{"formula": "PdBi2", "sg": "I4/mmm", "case": "-3.6% axial strain along [110] at fixed cross-section", "xc": "LDA", "remark": "without LO-TO splitting", "highest zone-center phonon frequency [cm⁻¹]": 119}